Calculated properties

1. Ag3Cu2NiIn2 (space group R3m, no. 160): PET-OMAD-S (machine-learned potential) cell volume per atom 16 Å³/atom
2. CoMn (space group P4/mmm, no. 123): DFT-HSE06 (remark: doubtful: the cells may be in different spin or electronic states, so their differences needn't come from the stated change) cell volume per atom 14 Å³/atom
3. MnIrCoSn (space group F-43m, no. 216): DFT-PBEsol Debye temperature ΘD from the average sound velocity 323.0 K
4. Ca3HfZrO7 (space group I4mm), on the lattice of Ca3HfTiO7: G0W0+BSE Eb (lowest direct exciton) 0.560 eV, n(589 nm) with excitonic effects 1.968
5. LaNi9Si2 (space group I4_1/amd, no. 141): DFT-PBE cell length a 9.847 angstrom, length of lattice vector c 6.219 angstrom
6. C18H10Cl2O2Se2 (space group P-1, no. 2): HSE06+D3 (remark: doubtful) hole effective mass (harmonic mean over directions) 5.952 m_e
7. Ge2SeTe (space group Pmn2_1, no. 31), -1.2% biaxial strain in the (010) plane: DFT-HSE06 calculated lowest direct bandgap 0.960 eV
8. TaTiCo6 (space group Pmm2): DFT-PBEsol cell length a 4.056 angstrom, cell length b 5.032 angstrom, length of lattice vector c 4.512 angstrom, density 10.50 g/cc, mean nearest-neighbour distance 2.451 angstrom, minimum first-shell distance around Ti 2.498 angstrom